Relaxed structures from a DFT study of La on Zr's site next to a vacancy of O in ZrSiO4 (I41/amd)

They can include metastable forms, forms that only their symmetry keeps from distorting, and reference structures, such as a clean host or a free molecule. Many lattices were held, and may come from another functional. Learned potentials proposed many of the starting structures, and made any amorphous part.

A supercell with the defect (1 La, 119 O, 30 Si and 29 Zr atoms, net moment 1 μB), relaxed in HSE06:
179
Lattice="-9.9342 3.3114 -8.982 3.3114 9.9342 8.982 9.9342 -3.3114 -8.982" pbc="T T T"
Si 0.004 1.692 -15.684
O -1.222 1.663 -14.634
O 1.228 1.668 -14.63
Zr -3.325 1.658 -14.213
O 3.368 -0.428 -13.776
O -0.01 3.745 -13.143
Zr 0.007 1.655 -12.684
O -4.519 1.673 -12.297
O -2.084 1.663 -12.311
O 2.105 1.655 -12.301
O 2.084 4.939 -11.66
Zr 6.61 -1.662 -11.238
Si -3.293 1.669 -11.227
Si 3.322 1.656 -11.224
Zr 0 4.978 -11.229
O 0.01 0.445 -10.782
O -6.587 2.87 -10.816
O 0.008 2.878 -10.802
O 3.309 7.037 -10.287
O 3.326 0.431 -10.155
O -3.271 2.889 -10.156
O 3.32 2.869 -10.148
Si 0.021 1.666 -9.719
Si 6.633 1.65 -9.732
Zr -3.316 4.971 -9.729
Zr 3.311 4.97 -9.744
O 5.435 -1.658 -9.314
O 7.89 -1.716 -9.295
O -5.435 4.961 -9.32
O -1.223 4.987 -9.313
O 1.209 4.977 -9.327
O 5.413 4.963 -9.319
O 5.421 1.644 -8.652
O -1.19 1.67 -8.641
O 1.237 1.656 -8.647
O 1.03 8.304 -8.607
Si 6.648 -1.663 -8.233
Zr 3.327 1.63 -8.239
Zr -3.268 1.664 -8.226
Si -6.646 4.954 -8.234
Si -0.001 4.982 -8.241
La 3.309 8.331 -8.202
O 3.309 6.047 -7.854
O 3.325 -0.456 -7.821
O 3.317 3.656 -7.788
O -3.307 3.756 -7.815
O -3.333 6.183 -7.817
O 6.65 -0.438 -7.165
O 6.621 3.744 -7.159
O 0.01 3.761 -7.172
O -6.646 6.18 -7.167
O -6.613 3.753 -7.137
O -0.009 6.19 -7.149
O 6.629 6.177 -7.141
Zr 0.021 1.667 -6.747
Zr 6.62 1.653 -6.738
Si 3.312 4.887 -6.737
Si -3.312 4.971 -6.738
Zr -0.037 8.286 -6.716
O 2.101 1.629 -6.31
O 4.541 1.619 -6.312
O 8.72 1.64 -6.325
O -4.509 1.655 -6.316
O -2.075 1.666 -6.307
O -4.55 8.275 -6.305
O -2.118 8.279 -6.315
O 2.025 8.327 -6.141
O 4.595 8.326 -6.141
O 2.097 4.945 -5.654
O 4.526 4.945 -5.655
O -4.525 4.977 -5.656
O -2.095 4.969 -5.663
O 8.716 4.97 -5.655
Zr 0.001 4.989 -5.255
Si 3.321 1.643 -5.241
Si 9.929 1.65 -5.236
Si -3.298 1.663 -5.237
Zr -6.6 4.963 -5.232
Zr 6.617 4.968 -5.236
Si -3.327 8.277 -5.233
Si 3.31 8.297 -5.158
O 0.01 2.899 -4.859
O 6.629 0.439 -4.822
O 0.003 0.457 -4.834
O 6.626 2.87 -4.825
O -6.626 7.06 -4.83
O -0.041 7.068 -4.805
O 6.658 7.055 -4.8
O -0.054 9.516 -4.796
O 3.312 0.435 -4.153
O -3.321 2.879 -4.161
O 3.332 2.864 -4.168
O 9.935 2.872 -4.168
O -3.312 7.061 -4.157
O -3.324 9.495 -4.158
O 3.313 7.059 -4.107
O 3.313 9.513 -4.082
Si 0.004 1.689 -3.787
Si 6.627 1.656 -3.745
Zr -3.307 4.972 -3.743
Zr 3.308 4.965 -3.743
Zr 9.926 4.969 -3.748
Si -6.627 8.274 -3.745
Si -0.013 8.29 -3.733
Si 6.632 8.279 -3.732
O -5.393 4.976 -3.318
O -1.22 4.986 -3.332
O 1.214 4.997 -3.332
O 5.391 4.965 -3.332
O 7.824 4.959 -3.319
O 5.407 1.65 -2.668
O -1.218 1.734 -2.711
O 1.224 1.731 -2.709
O 7.84 1.664 -2.665
O -5.402 8.255 -2.678
O 1.211 8.283 -2.661
O 5.414 8.284 -2.656
O -1.223 8.287 -2.646
O 7.846 8.272 -2.647
Zr 3.329 1.643 -2.261
Si -0.003 5.021 -2.263
Si 6.6 4.965 -2.247
Zr -3.316 8.278 -2.239
Zr 3.312 8.274 -2.218
O -3.293 3.739 -1.82
O 3.284 3.733 -1.822
O 9.899 3.759 -1.839
O -3.301 6.179 -1.825
O 3.301 6.172 -1.812
O 9.888 6.186 -1.84
O -3.276 10.376 -1.832
O 6.571 3.742 -1.178
O -0.003 3.798 -1.189
O -0.004 6.212 -1.164
O 6.581 6.186 -1.177
O 0.042 10.381 -1.175
Zr 0.003 1.756 -0.887
Si 9.82 4.973 -0.754
Si -3.203 11.591 -0.75
Si 3.285 4.952 -0.747
Zr -0.003 8.305 -0.749
Zr 6.629 8.269 -0.745
O 2.044 1.591 -0.311
O -2.091 8.287 -0.319
O 2.095 8.276 -0.325
O 4.531 8.274 -0.322
O -2.082 4.963 0.326
O 2.065 4.954 0.327
O 4.492 4.954 0.338
O 8.585 4.963 0.291
O -1.967 11.589 0.295
O -4.346 11.604 0.379
Zr -0.007 4.999 0.753
Zr 6.574 4.963 0.751
Si -3.313 8.28 0.752
Si 3.311 8.275 0.754
O 0 2.806 1.115
O -0.008 7.061 1.173
O 6.62 7.054 1.166
O 0.011 9.497 1.167
O 3.302 7.055 1.826
O 9.926 7.07 1.845
O 3.313 9.495 1.826
Si -0.003 8.284 2.247
Si 6.623 8.268 2.244
Zr 3.299 4.96 2.251
Zr -3.279 11.586 2.267
O 1.203 4.947 2.658
O 1.214 8.279 3.316
O 5.405 8.272 3.313
O 7.837 8.281 3.328
Zr 3.309 8.283 3.733
O 3.298 6.184 4.162
O 0.009 10.381 4.824
Zr 6.624 8.273 5.24
O 2.084 8.317 5.622
O 4.532 8.314 5.622
Si 3.308 8.317 6.694
O 3.31 9.617 7.689
